Computed values

[DFT (PBEsol)] ErYInCd [F-43m, cubic]: volume = 25.4 Å3/atom
[MACE-MPA-0 (machine-learned potential)] Pb2ZrRuO6 [P4mm]: formation enthalpy = -1.82 eV per atom